Simulation summary

HSE06-D3(BJ)//r2SCAN+rVV10 gives the etch step *GaCl + Cl2(g) → *GaCl-Cl + Cl (on 1 P), where Cl is shared with Ga (Cl2 splitting its Cl-Cl bond; once the site has reacted with 1 Cl2) on GaP(110) (clean surface) (1.25 nm² cell) (remark: not checked against measurements; a barrierless path may exist; a higher saddle may lie on the way; a lower path may exist; the molecule first splits at other atoms; the saddle covers only a later part of the step) an activation energy E_a referenced to the path's starting point of 1.07 eV and a ΔE_TS vs. isolated reactants of -1.95 eV.